compound & space group & system & functional & remark & result \\
\hline
Al$_2$NiTi & P3m1 & Au incorporated on the Ni sublattice, 1-in-9 replacement & HSE & - & substitution energy 0.40 eV \\
orthorhombic La2SeSO2 & Cmc21, orthorhombic & - & r²SCAN & doubtful: it includes the strain energy of another functional's geometry & E$_{mix}$ (ref. LaSO and LaSeO, both Cmce) 3.483 meV atom⁻¹ \\
Ag$_2$SrBaSb$_2$ & P-3m1 & As incorporated on the Sb sublattice, 1-in-8 replacement & r²SCAN & - & substitution energy 0.02 eV \\
CuPd$_2$Mg & P4/mmm & Co incorporated on the Pd sublattice, 1-in-16 replacement & PET-OMat-S (machine-learned potential) & doubtful: it relaxed to a cell whose proportions differ from the given one's by over 8% & substitution energy 1.73 eV \\
VIr3 & Pm-3m & - & r²SCAN & - & mean density of states in a window of roughly ±0.4 eV centred on E$_F$ 0.589 states/eV per atom \\
Sr2SnS3 & C2/c & (001) surface, 15.9 Å film & HSE & - & EA 1.31 eV \\
Ir2Rh & P-3m1 & (0001) surface, 19.8 Å film & r2SCAN+SOC & - & vacuum work function 5.52 eV \\
CuRh$_2$Mg$_3$ & P4/mmm & (101) surface plane, 11.9 Å thick layer & optB88-vdW & - & mean density of states in a window of roughly ±0.2 eV centred on E$_F$ 0.424 states/eV per atom \\
Pb$_2$SeTe & R3m & (11-20) surface plane, 4.3 Å thick layer & HSE & - & ionisation energy 5.12 eV \\
SnTaS$_3$Se & P3m1 & N incorporated on the S sublattice (site 2 of 3), 1-in-12 replacement & HSE06+D3(BJ) & - & mean density of states in a window of roughly ±0.4 eV centred on E$_F$ 0.214 states/eV per atom \\
TiZr$_2$S$_6$ & C2/m & two-dimensional (2D) nanosheet, number of layers: 1 & HISS & - & EA 5.33 eV \\
Ga$_3$PAs$_2$ & C2 & (100) surface plane, 5.9 Å thick layer & r²SCAN & - & surface energy σ 0.85 J m-2 \\